First-principles data

| crystal | space group | case | functional | remark | binding energy of interstitial Br to the vacancy (positive if they attract, without zero-point energy) [eV] | binding energy of interstitial Br to the vacancy (positive if they attract, with zero-point energy from r2SCAN) [eV] |
|---|---|---|---|---|---|---|
| RhSi | Pnma | Br trapped at a vacancy of Rh, Br next to 6 Si and 1 Rh | RPBE on rescaled r2SCAN geometries | not checked against measurements; the lowest interstitial has a host atom off its site, which may take a high barrier to reach; the small cell strains the interstitial, raising its energy | 3.38 | 3.38 |
| TiAl (titanium monoaluminide) | P4/mmm | one Br atom captured by the Al monovacancy, 8 Ti and 4 Al around the bromine atom | PBEsol on rescaled r2SCAN geometries | not checked against measurements; run without spin, though r2SCAN would give the crystal moments | 4.34 | 4.37 |
| VSi2 | P6222 | Br trapped at a vacancy of Si, Br next to 5 V and 9 Si | RPBE on rescaled r2SCAN geometries | not checked against measurements; the lowest interstitial has a host atom off its site, which may take a high barrier to reach; in the undisturbed crystal it would dissolve less, bind to vacancies much more strongly and perhaps move faster | 6.28 | 6.27 |
| NiSi (nickel monosilicide) | Pnma | one Br atom captured by the Ni monovacancy, 5 Ni and 3 Si around Br, with one Si hop giving V_Si + Si_Ni | r2SCAN+rVV10 on rescaled r2SCAN geometries | not checked against measurements; the small cell strains the interstitial, raising its energy | 2.08 | 2.08 |
| AuAl2 | Fm-3m | Br trapped at a vacancy of Au, Br next to 8 Al | RPBE on rescaled r2SCAN geometries | not checked against measurements; the lowest interstitial has a host atom off its site, which may take a high barrier to reach; in the undisturbed crystal it would dissolve less, bind to vacancies much more strongly and perhaps move faster | 2.63 | 2.64 |